DFT results

amorphous Ga-Zn oxide (Ga:Zn = 5:1), O atom (bonded to 2 Ga and 1 Zn; 2.06 Å from the defect) at interstitial H (charge +1; as a hydroxyl; nearest metals Ga at 2.4 Å, Zn at 2.5 Å, Ga at 3.0 Å, Ga at 3.1 Å and Ga at 3.2 Å) by HSE06 on r2SCAN geometries (remark: such values missed their lab check; a learned potential made the glass) → ¹⁷O C_Q 3.69 MHz
amorphous InGaZnO4 (cooled at 3 K/ps), O atom (bonded to 2 Ga and 1 Zn; 3.43 Å from the defect) at an O vacancy (charge +2; the missing O was bonded to 1 Ga and 2 Zn; nearest metals Zn at 2.2 Å, Ga at 2.7 Å, Zn at 2.8 Å, Zn at 3.0 Å and Ga at 3.5 Å) by HSE06 on r2SCAN geometries (remark: such values missed their lab check; a learned potential made the glass; includes a lasting rearrangement of the glass) → ¹⁷O C_Q 5.93 MHz